First-principles data

HfN [P63/mmc], uniaxial strain ∥ [0001]: -1.5% / DFT (r2SCAN) (remark: doubtful) / mean Fermi speed 5.173 10⁵ m/s
L12 Ni3Fe, ε_biax = +4.5% in the (111) plane / rMS-RPBEl (remark: doubtful) / mean Fermi speed 3.439 10⁵ m/s
Pd3Cd [Pm-3m] / DFT (r2SCAN) (remark: doubtful) / mean Fermi speed 3.415 10⁵ m/s
MgCa [Pm-3m] / WC (remark: doubtful) / mean Fermi speed 5.336 10⁵ m/s
TaNbC2 [P-6m2] / WC (remark: doubtful) / mean Fermi speed 4.399 10⁵ m/s
AuAgIn2 [P3m1], under an applied pressure of 4 GPa / TPSS (remark: doubtful) / mean Fermi speed 9.716 10⁵ m/s
MgAl [C2/m], on the lattice of MgGa / MS0 (remark: doubtful) / mean Fermi speed 10.76 10⁵ m/s
Ba2RhAu [R3m] / DFT (LDA) (remark: doubtful) / mean Fermi speed 1.974 10⁵ m/s
TaAg2 [Immm] / DFT (r2SCAN) / mean Fermi speed 5.179 10⁵ m/s / Hill-averaged shear modulus G_H 45.92 GPa / Young's modulus (Voigt–Reuss–Hill average) 125.6 GPa / Poisson's ratio (Hill) 0.367 / polycrystalline longitudinal sound velocity 4.123 km/s / shear sound speed (polycrystalline) 1.889 km/s
Ti3Sn [Pm-3m] / WC (remark: doubtful) / mean Fermi speed 1.998 10⁵ m/s
ordered Mg0.5Zn0.5Ag [P4/mmm] / WC (remark: doubtful) / mean Fermi speed 12.40 10⁵ m/s
alpha-Ti, shear strain of +6.75% between the [0001] and [11-20] directions / DFT (r2SCAN) / mean Fermi speed 2.943 10⁵ m/s / energy difference ΔE with respect to the unstrained lattice 12.73 meV atom⁻¹ / tangential stress 3.342 GPa
B11 TiAg [P4/nmm], uniaxial [110] strain of +1.6%, laterally clamped / DFT-PBEsol (remark: doubtful) / mean Fermi speed 3.772 10⁵ m/s
hcp Ta [P63/mmc] / hybrid DFT (HSE06) (remark: doubtful) / mean Fermi speed 5.733 10⁵ m/s
Bi2PS [R-3m], in the unit cell of Bi2AsS / AM05 / mean Fermi speed 7.762 10⁵ m/s
SrPd2In [R-3m] / WC (remark: doubtful) / mean Fermi speed 6.898 10⁵ m/s